{"formula": "gas-phase EI fragmentation TiHCl₂ + e⁻ → [TiHCl]⁺ + Cl + 2e⁻", "xc": "CCSD(T)//ωB97X-D3(BJ)", "remark": "not checked against measurements", "minimum energy thermochemically required for the reaction at 0 K [eV]": 12.55}
{"formula": "gaseous W(CO)2(N2)⁻", "case": "doublet, anion of: dicarbonyl(dinitrogen)tungsten", "xc": "ωB97M-V//ωB97X-D3(BJ)", "electronic spin-state splitting E_quartet − E_doublet [eV]": 0.31}
{"formula": "clean Ru(0001) surface", "case": "Cl atom (in Cl2Si; bonded to Si, and to Ru of the surface) of reacted Si2Cl6 (split into ClSi (on Ru), 3 × Cl (on Ru) and Cl2Si (on Ru)), at a coverage of 0.99/nm²", "xc": "r2SCAN ΔSCF on r2SCAN+rVV10 geometries", "remark": "its lab check passed, but had no case like this; other products may be lower", "Cl 2p3/2 core-level binding energy (CLBE, Fermi-level reference, aligned to one measured peak) [eV]": 199.06}
{"formula": "non-crystalline In-Ga oxide of metal composition In:Ga = 1:1", "case": "O atom (bonded to 4 In; 3.09 Å from the defect) at an O vacancy holding one H (charge -1; as H on metal; the missing O was bonded to 3 In and 1 Ga; nearest metals In at 2.0 Å, Ga at 2.1 Å, In at 2.2 Å, In at 2.4 Å and Ga at 3.2 Å)", "xc": "r2SCAN", "remark": "such values missed their lab check; a learned potential made the glass; it may ionize in a larger cell; metals trap two of the electrons, and in HSE06 such forms are almost never as stable as charge +1", "C_Q(¹⁷O) [MHz]": 4.42, "asymmetry parameter η of the electric field gradient tensor": 0.34}